VSnS3Se (space group P3m1) | r2SCAN+rVV10 | density of states within about 0.2 eV of the Fermi level 0.445 states/eV per atom | spin polarisation near the Fermi level 73.18 % | largest spin moment on one atom 1.363 μB
ordered Ta0.5Nb0.5P (space group P-6m2), +2.25% biaxial strain in the (0001) plane, other dimensions held | PBEsol (remark: doubtful) | density of states within about 0.2 eV of the Fermi level 0.195 states/eV per atom
HfNbCr2Mo4 (space group P4/mmm), +1% uniaxial strain along [001] | optB88-vdW (remark: doubtful: the average over energy may be far from the value at the Fermi level itself, and can even change the other way) | density of states within about 0.2 eV of the Fermi level 0.732 states/eV per atom
Ag3Al5 (space group P4/mmm), +3% biaxial strain in the (001) plane | r²SCAN | density of states within about 0.2 eV of the Fermi level 0.331 states/eV per atom | energy relative to the unstrained cell 16.49 meV/atom | mean in-plane stress, positive in tension 4.820 GPa
Ti3Al5 (space group Pmmm), +3% biaxial strain in the (001) plane | PBE | density of states within about 0.2 eV of the Fermi level 0.619 states/eV per atom | energy relative to the unstrained cell 16.94 meV/atom | mean in-plane stress, positive in tension 5.446 GPa
ordered SnS1.5Te0.5 (space group P3m1) | optB88-vdW | density of states within about 0.2 eV of the Fermi level 0.277 states/eV per atom
Au3Ga3S2Se4, 2D sheet | PBEsol | density of states within about 0.2 eV of the Fermi level 0.455 states/eV per atom
Si5C3Ge2 (space group R3m), -1% biaxial strain in the (0001) plane | LDA | density of states within about 0.2 eV of the Fermi level 0.236 states/eV per atom